First-principles data

Compound; Space group; Theory; Remark; Energy of mixing ΔE_mix (reference states: MoAs2 and MoP2, both in space group P-6m2) [meV atom⁻¹]
MoAsP; #31; hybrid DFT (HSE06); doubtful: it includes the strain energy of another functional's geometry; 10.29